## 4H-carborundum, W interstitial defect (W_i)
r2SCAN with HSE06 band edges results
remark: a lower state may be missing
zero phonon line (electron capture at charge +2): 1.77 eV
relaxation energy (electron capture at charge +2): 0.44 eV
mean phonon energy (electron capture at charge +2): 70 meV
classical barrier to nonradiative capture (electron capture at charge +2): 1.01 eV
emission width at 300 K (electron capture at charge +2): 0.44 eV

## 2H-tungsten(IV) selenide, Ga at the W position (Ga_W)
HSE06 results
remark: not checked against measurements
zero phonon line (electron capture at charge 0): 0.96 eV
relaxation energy (electron capture at charge 0): 0.07 eV
emission peak if radiative (electron capture at charge 0): 0.89 eV
emission width at 300 K (electron capture at charge 0): 0.14 eV

## YAG (Y3Al5O12) [Ia-3d], interstitial N
HSE06 results
remark: a lower state may be missing; this method missed its lab check on levels
zero phonon line (hole capture at charge -1): 3.38 eV
relaxation energy (hole capture at charge -1): 1.50 eV
mean phonon energy (hole capture at charge -1): 77 meV
lower bound on the Huang Rhys factor (hole capture at charge -1): 19.4
classical barrier to nonradiative capture (hole capture at charge -1): 0.59 eV
emission peak if radiative (hole capture at charge -1): 1.88 eV

## Pb2ZrTiO6 [R3m], As on O's site, on the 9b site with 1 Zr + 1 Ti + 1 Pb neighbours at a mean 2.19 Å
r2SCAN with HSE06 band edges results
remark: this method missed its lab check on levels
zero phonon line (electron capture at charge 0): 2.13 eV
relaxation energy (electron capture at charge 0): 0.66 eV
mean phonon energy (electron capture at charge 0): 46 meV
classical barrier to nonradiative capture (electron capture at charge 0): 0.81 eV
emission width at 300 K (electron capture at charge 0): 0.49 eV

## rhombohedral moly disulfide, P at the Mo position (P_Mo)
r2SCAN+rVV10 with HSE06 band edges results
remark: this method missed its lab check on levels
zero phonon line (electron capture at charge 0): 1.07 eV
relaxation energy (electron capture at charge 0): 0.07 eV
emission width at 300 K (electron capture at charge 0): 0.14 eV

## AlIn3As4 [#215], Sb at the In position (Sb_In), ordered alloy
HSE06 results
zero phonon line (hole capture at charge +1): 0.73 eV
relaxation energy (hole capture at charge +1): 0.20 eV
mean phonon energy (hole capture at charge +1): 26 meV
lower bound on the Huang Rhys factor (hole capture at charge +1): 7.8
classical barrier to nonradiative capture (hole capture at charge +1): 0.35 eV
emission peak if radiative (hole capture at charge +1): 0.53 eV

## alpha-germanium, Ta interstitial defect (Ta_i)
r2SCAN with HSE06 band edges results
remark: an unsure finite-size correction; a lower state may be missing; this method missed its lab check on levels
zero phonon line (hole capture at charge 0): 0.52 eV

## 2H-WS2 [P63/mmc], Ag on W's site
DD-RSH-CAM results
remark: a lower state may be missing
zero phonon line (hole capture at charge -2): 1.19 eV
relaxation energy (hole capture at charge -2): 0.03 eV
emission peak if radiative (hole capture at charge -2): 1.16 eV
emission width at 300 K (hole capture at charge -2): 0.10 eV